Computed values

LAK with a full core hole on r2SCAN geometries run on amorphous In-Ga-Zn-O (In:Ga:Zn = 10:1:1), O atom (neighbours In at 2.06 Å (which has 5 O), In at 2.10 Å (5 O), In at 2.17 Å (5 O); 2.54 Å from the defect) at an O vacancy (charge 0; the missing O was bonded to 3 In and 1 Ga; nearest metals Ga at 1.5 Å, In at 2.2 Å, In at 2.2 Å, In at 2.8 Å and In at 3.6 Å), 1 eV line broadening, absolute energy scale set by the measured peak of ZnO (remark: not checked against measurements; a learned potential made the glass; the structure isn't a minimum in HSE06; includes a lasting rearrangement of the glass) finished: O K-edge XAS peak cross-section (1st of 4 peaks) = 0.77 Mb, O K-edge absorption cross section at the 2nd of 4 peaks = 0.68 Mb, O K-edge XANES intensity at the top of peak 3 of 4 (as a cross section) = 0.60 Mb, peak absorption cross section σ_peak at the oxygen K edge (4th peak out of 4) = 0.37 Mb
PBEsol on r2SCAN geometries run on Ag atom dissolved interstitially in amorphous LaAlO3, Fermi level at the middle of the band gap (remark: not checked against measurements; a learned potential made the glass) finished: stable charge state q = 1 e
DFT-HSE06 run on corundum (Al2O3), C_Al-Zn_Al pair, charge +3, spin 3/2, about C3 symmetry, nucleus: C with 3 O at 1.29 Å, part of the defect, 2.86 Å from the atom with the most spin (remark: a state with opposed spins is lower; the ground state is unsure) finished: A_iso(¹³C) = 0.13 MHz, b(¹³C) (where A∥ = a + 2b) = 0.29 MHz, local spin population from Voronoi analysis = 0.002 electrons
harmonic transition-state theory on optB88-vdW//rev-vdW-DF2 run on decomposition of SiH3Cl* to SiH2Cl* + H* over silicon-terminated tetragonal MoSi2(112) with preadsorbed fluorine (16.9 atoms/nm²), slab cell with a surface area of 1.24 nm² (remark: the same calculation in rev-vdW-DF2 missed its lab check on clean surfaces' barriers; the surface itself rearranges; the layer has a lower arrangement that the search missed; the layer rearranges into a higher form than its reference, and a lower one may exist; may include a further rebuilding of the surface) finished: lg(k_fwd/s⁻¹) at 200 °C = -8.1, lg(k_fwd/s⁻¹) at 300 °C = -4.8, lg(k_fwd/s⁻¹) at 400 °C = -2.4